Simulation summary

According to DFT (PBEsol), LaAs₂O₄I in No. 123 has a lowest zone-centre optic mode frequency (negative when imaginary) of -256.5 cm^-1. At the r2SCAN meta-GGA level, LiNbRhIn in No. 216 shows an E_form of -0.46 eV atom⁻¹. According to Stillinger-Weber (force field), ordered Zn₀.₅Hg₀.₅S in No. 115 has a formation energy referenced to the F4̄3m phases of ZnS and HgS of 15.76 meV/atom. At the DFT-LDA level, Cs₂Na₂HgSb₂ in No. 166 shows a lowest zone-centre optic mode frequency (negative when imaginary) of 23.68 cm^-1. At the vdW-DF-cx level, Ta₂Co in No. 140 shows a density of states within about 0.2 eV of the Fermi energy of 0.834 states/eV per atom. At the PET-MAD-S 1.6 (machine-learned potential) level, YCu₃Al₂ in No. 65 shows a bulk modulus K of 103 GPa. According to PET-OMAD-S (machine-learned potential), Al₆As₅Sb in No. 115 (at 2 GPa) has an average lattice thermal conductivity at room temperature of 32.21 W m⁻¹ K⁻¹, a lattice thermal conductivity perpendicular to the c axis at room temperature of 35.89 W m⁻¹ K⁻¹, a κph ∥ c at room temperature of 24.86 W m⁻¹ K⁻¹ and an average κL at room temperature (isotopically pure) of 32.43 W m⁻¹ K⁻¹. As measured, Ge0.6Si0.4 (alloy, amorphous) has an optical gap of 1.41 eV (film, hydrogenated alloy). According to HSE06 hybrid DFT, ordered Ge₀.₆Si₀.₄ in No. 166 has a theoretical band-gap energy of 0.98 eV. According to DFT-LDA, CuPO2 in I-42d has a density of states within about 0.2 eV of the Fermi energy of 0.353 states/eV per atom. In the lab, unstrained FeSi2 (β, orthorhombic, Cmce) shows a band gap of 0.87 eV (298 K, direct). At the HSE06 hybrid DFT level, iron disilicide in No. 225 (+1% biaxial strain in the (111) plane, other dimensions held) shows a theoretical band-gap energy of 0.00 eV. At the BEEF-vdW level, In4Sn2SeS in I-4 shows a highest zone-center phonon frequency of the computed cell of 190.3 cm^-1 and a formation energy referenced to the I4̄2d phases of In₂SnSe and In₂SnS of 0.986 meV/atom. According to r2SCAN meta-GGA, Ru₃Al₂Si in No. 123 has a density of states within about 0.2 eV of the Fermi energy of 0.565 states/eV per atom. At the CHGNet 0.3.0 (machine-learned potential) level, PbSnTe₂ in No. 160 (-1.2% uniaxial strain along [1-100]) shows a V/N of 34.3 Å3/atom. At the DFT-LDA level, Li2Sc2Se3Te in C2 (remark: doubtful) shows a hole effective mass mh* harmonically averaged over directions of 2.511 m_e. According to r2SCAN meta-GGA, ordered Sn₁.₅Si₁.₅Pb in No. 38 (at 2 GPa) has a V/N of 29.3 Å3/atom. At the r2SCAN meta-GGA level, rhombohedral LAO (-1.2% uniaxial strain along [1-100]) shows a total energy per atom referenced to zero strain of 1.016 meV/atom and a stress along the uniaxial loading direction (positive for tension) of -3.263 GPa. According to DFT-LDA, WTaPd4 in P4/mmm (remark: doubtful: it includes the strain energy of another functional's geometry) has an E_form of -0.23 eV atom⁻¹. At the HISS level, MgY₂ScP in No. 123 shows a theoretical band-gap energy of 0.00 eV. According to revTPSS, trichromium silicide in No. 223 (-3.6% biaxial strain in the (001) plane, other dimensions held) has a density of states within about 0.2 eV of the Fermi energy of 0.596 states/eV per atom, a total energy per atom referenced to zero strain of 67.88 meV/atom and a direction-averaged in-plane stress σip (positive for tension) of -29.63 GPa. According to HSE06 hybrid DFT, ilmenite zinc metastannate has a lowest zone-centre optic mode frequency (negative when imaginary) of 115.4 cm^-1. At the HSE06 hybrid DFT level, Mg₂CoSn in No. 194 (-2% uniaxial strain along [11-20]) shows a density of states within about 0.2 eV of the Fermi energy of 0.369 states/eV per atom, a total energy per atom referenced to zero strain of 1.522 meV/atom and a stress along the uniaxial loading direction (positive for tension) of -1.616 GPa. According to SG4, zinc titanium nitride in No. 122 (+4.5% biaxial strain in the (001) plane) has a total energy per atom referenced to zero strain of 20.85 meV/atom and a direction-averaged in-plane stress σip (positive for tension) of 6.145 GPa. According to r²SCAN+D3(BJ), Pd₂Ag₂Al in No. 139 has an E_form of -0.51 eV atom⁻¹. According to DFT (PBEsol), inverse perovskite Sc₃InN (-3.6% uniaxial strain along [110], other dimensions held) (remark: without LO-TO splitting) has an ω_max(Γ) of 543 cm^-1. According to r2SCAN meta-GGA, ZnWN₂ in No. 194 (-2.25% biaxial strain in the (10-10) plane, other dimensions held) has a total energy per atom referenced to zero strain of 23.06 meV/atom and a direction-averaged in-plane stress σip (positive for tension) of -17.41 GPa. According to MVS, Ba₂Ti₃O₈ in No. 12 has a hole effective mass mh* harmonically averaged over directions of 1.923 m_e. At the HISS+SOC level, MgBeSnPbP2As2 in P1 shows a theoretical band-gap energy of 0.99 eV. According to DFT (PBEsol), BaCaGe₂O₆ in No. 225 has a G_VRH of 122.4 GPa, a polycrystalline Young's modulus (Hill) of 297.9 GPa, a single-crystal elastic constant C11 of 300.1 GPa, a single-crystal elastic constant C12 of 112.9 GPa, a single-crystal elastic constant C44 of 146.5 GPa and a ν (Hill average) of 0.217. At the HSE06 hybrid DFT level, BaCaAg2Te2F2 in P4mm (at 2 GPa) shows a theoretical band-gap energy of 2.32 eV. At the HSE06 hybrid DFT level, Ni₃In₂Ge in No. 191 shows an E_form of -0.19 eV atom⁻¹. At the r2SCAN meta-GGA level, Cd₅HgS₄Te₂ in No. 1 shows an E_form of -0.63 eV atom⁻¹. According to DFT (PBEsol), BeCd3SeTe3 in Cm has an effective mass of electrons of 0.11 m_e.